With PBEsol, we obtain for monoclinic Au3I2ClBr6 (C2/m, No. 12) a bulk modulus of 24 GPa.

With SevenNet-l3i5 (machine-learned potential), we obtain for SrMnSn3 (Pm-3m) (on the lattice of SrMnGa3) a bulk modulus of 104 GPa.

With PBEsol, we obtain for cubic Au7Pb (Fm-3m, No. 225) a bulk modulus of 142 GPa.

With r²SCAN, we obtain for tetragonal CdZn3Te4 (I-42m, No. 121) a bulk modulus of 47 GPa.

Calculations on tetragonal Y4HfRh5 (P4/mmm, No. 123) with PET-OMat-S (machine-learned potential) yield a bulk modulus of 117 GPa.

With PET-OMat-S (machine-learned potential), we obtain for tetragonal Hf2IrSi2 (P4/mbm, No. 127) a bulk modulus of 178 GPa.

Calculations on orthorhombic Ta11Cr (Cmmm, No. 65) with PET-OMat-S (machine-learned potential) yield a bulk modulus of 189 GPa.

Calculations on trigonal CaSnSeO6 (P312, No. 149) with r²SCAN yield a bulk modulus of 114 GPa.

With r²SCAN, we obtain for tetragonal CrMnCo4Al2 (P4/mmm, No. 123) a bulk modulus of 204 GPa.

Calculations on tetragonal SrCdO2 (P4/mmm, No. 123) with vdW-DF2 yield a bulk modulus of 90 GPa.

Calculations on orthorhombic Ti3GeO (Cmcm, No. 63) with SevenNet-l3i5 (machine-learned potential) yield a bulk modulus of 169 GPa.

Calculations on tetragonal TiNi2Zn (P4/mmm, No. 123) with HSE06 yield a bulk modulus of 153 GPa.

With PBEsol, we obtain for monoclinic Mg2Sn3O8 (C2/m, No. 12) a bulk modulus of 121 GPa.

With MACE-MPA-0 (machine-learned potential), we obtain for rhombohedral BaLaNO (R3m, No. 160) a bulk modulus of 85 GPa.

Calculations on orthorhombic Zr2PdSi2 (Immm, No. 71) with SevenNet-0 (machine-learned potential) yield a bulk modulus of 157 GPa.

With HSE06, we obtain for tetragonal Ba2Lu2O5 (P4/mmm, No. 123) a bulk modulus of 103 GPa.

With SevenNet-l3i5 (machine-learned potential), we obtain for monoclinic TiHf2NbO8 (Cm, No. 8) a bulk modulus of 174 GPa.

Calculations on rhombohedral Sr2TeI2 (R-3m, No. 166) with HSE06+D3 yield a bulk modulus of 13 GPa.

Calculations on orthorhombic Mg4SSe3 (Pmm2, No. 25) with BLYP+D3(BJ) yield a bulk modulus of 52 GPa.

With HSE06, we obtain for cubic TiNiAgAl (F-43m, No. 216) a bulk modulus of 137 GPa.

Calculations on Ru3Co5 (Cmmm) with PET-OMat-S (machine-learned potential) yield a bulk modulus of 168 GPa.

Calculations on hexagonal FeCo3Ni3 (P63/m, No. 176) with MACE-MPA-0 (machine-learned potential) yield a bulk modulus of 198 GPa.

Calculations on tetragonal Sc4ZrN5 (I4/m, No. 87) (fixed Y4ZrN5 cell) with r²SCAN yield a bulk modulus of 83 GPa.

With PET-OMat-S (machine-learned potential), we obtain for tetragonal KMg4As3 (P4/mmm, No. 123) a bulk modulus of 26 GPa.

With r²SCAN, we obtain for NaHS (P21/m) a bulk modulus of 23 GPa.

With SG4, we obtain for tetragonal TiAg (P4/mmm, No. 123) a bulk modulus of 126 GPa.

Calculations on rhombohedral Co2CuAl4 (R-3m, No. 166) with MACE-MPA-0 (machine-learned potential) yield a bulk modulus of 143 GPa.

Calculations on tetragonal Ta3Ti3In2 (I4mm, No. 107) with PBEsol yield a bulk modulus of 137 GPa.

Calculations on MoTi4N5 (I4/mmm) (on the lattice of HfTi4N5) with r²SCAN yield a bulk modulus of 258 GPa.

Calculations on tetragonal InGeTe2 (P4/mmm, No. 123) with SevenNet-0 (machine-learned potential) yield a bulk modulus of 51 GPa.

Calculations on monoclinic Ga3In2N4Sb (Cm, No. 8) with MACE-MPA-0 (machine-learned potential) yield a bulk modulus of 93 GPa.

With r²SCAN, we obtain for tetragonal Ru8Cu (I4/mmm, No. 139) a bulk modulus of 300 GPa.